Simulation summary

Calculations on α-cristobalite SiO2 [P43212] with PBEsol yield a heat of formation of -2.88 eV/atom. Experiment gives SiO2 (P43212) a formation enthalpy of -909 kJ/mol (α-cristobalite, 298 K). Calculations on Ta3In [Fm-3m, no. 225] with PBE yield a heat of formation of 0.23 eV/atom. Calculations on Ca2Mn3O8 [C2/m, no. 12] with r2SCAN yield a heat of formation of -2.55 eV/atom. With vdW-DF-C09, we obtain for PdPt5Ga2 [I4/mmm] (remark: doubtful: it includes the strain energy of another functional's geometry) a heat of formation of -0.43 eV/atom. Calculations on MgZnO2 [R-3m] with r2SCAN+D3(BJ)-ATM yield a heat of formation of -2.29 eV/atom. Calculations on NbW2Si6 [Fmmm, no. 69] with PBEsol yield a heat of formation of -0.49 eV/atom. With PBE, we obtain for TiTaSi4 [Amm2, no. 38] (remark: doubtful: it includes the strain energy of another functional's geometry) a heat of formation of -0.41 eV/atom. Calculations on AlTaO4 [Cmc21, no. 36] with r2SCAN+rVV10 yield a heat of formation of -2.99 eV/atom. Calculations on CoPtNi [P4/nmm] with PBE (remark: doubtful: it includes the strain energy of another functional's geometry) yield a heat of formation of -0.02 eV/atom. Calculations on SnGe5Se2Te4 [Cm] with MACE-MPA-0 (machine-learned potential) yield a heat of formation of -0.17 eV/atom. With LDA, we obtain for monoclinic CoSb2 [P21/c, no. 14] a heat of formation of -0.15 eV/atom. As measured, CoSb2 (P21/c) has a formation enthalpy of -13 kcal/mol, or -0.188 eV/atom (single crystal, 298 K). With PBE, we obtain for Pd2GeSi [Pmc21, no. 26] a heat of formation of -0.48 eV/atom. Calculations on BiSbSe3 [R3m, no. 160] with PBE+D3 (remark: doubtful: it includes the strain energy of another functional's geometry) yield a heat of formation of -0.32 eV/atom. Calculations on SnF4 [I4/mmm, no. 139] with r2SCAN+D3(BJ) yield a heat of formation of -2.64 eV/atom. Experimentally, SnF4 (I4/mmm) has a formation enthalpy of -1188 kJ/mol, or -2.463 eV/atom (298.15 K). Calculations on Al3InSb2As2 [Cmm2, no. 35] with PBE+D3 yield a heat of formation of -0.27 eV/atom. Calculations on Nb2Si3C5 [R3m, no. 160] with PBEsol yield a heat of formation of 0.07 eV/atom. With PBEsol, we obtain for MnP-type CrP a heat of formation of -0.66 eV/atom. As measured, it has a formation enthalpy of -106.7 kJ/mol (298 K). Calculations on HfPtGe2 [Pmn21, no. 31] with r2SCAN+rVV10 (remark: doubtful: it includes the strain energy of another functional's geometry) yield a heat of formation of -0.54 eV/atom. Calculations on orthorhombic perovskite BaZrS3 with r2SCAN yield a heat of formation of -2.15 eV/atom. With vdW-DF-cx, we obtain for a sheet of MoO3-II [P21/m] (1 layer) a heat of formation of -1.97 eV/atom. With PET-OMAD-S (machine-learned potential), we obtain for hexagonal Na3Sb [P63/mmc, no. 194] a heat of formation of -0.43 eV/atom. In experiments on it, the formation enthalpy is -200 kJ/mol. With PBE, we obtain for La3Pd2 [R-3, no. 148] (remark: doubtful: it includes the strain energy of another functional's geometry) a heat of formation of -0.64 eV/atom. With MACE-MPA-0 (machine-learned potential), we obtain for CuAgO [Cmme] a heat of formation of -0.35 eV/atom. Calculations on MoCrAl [I4mm, no. 107] with PBE (remark: doubtful) yield a heat of formation of -0.11 eV/atom.